First-principles data

Crystal & Symmetry & Case & Method & Substitution energy E$_{sub}$ [eV] \\
\hline
Sc$_{2}$Cu$_{3}$Ga & R-3m & Si dopant on a Ga site (Si$_{\mathrm{Ga}}$), on 1 of 4 sublattice sites & DFT (PBEsol) & -0.47 \\